AlGaAsSb [Cc] by HSE => calculated minimum direct band gap 1.679 eV